| compound | space group | system | method | nearest-neighbor distance averaged over all atoms [angstrom] | distance between the top and bottom atomic planes of the slab [angstrom] | closest atom–atom distance [angstrom] |
|---|---|---|---|---|---|---|
| tetragonal cerium niobate | - | (001) face, film thickness 5.6 Å | DFT-PBEsol | 1.934 | 4.570 | 1.828 |
| TiTaAl | P63/mmc, #194 | (10-10) face, film thickness 15.8 Å | DFT (r2SCAN) | 2.652 | 14.51 | 2.618 |
| USbSe | P4/nmm, #129 | (100) face, film thickness 4.1 Å | DFT-PBEsol | 2.832 | 3.406 | 2.778 |
| NbRh2Al | P4/mmm, #123 | (110) face, film thickness 4.1 Å | DFT (r2SCAN) | 2.595 | 2.083 | 2.582 |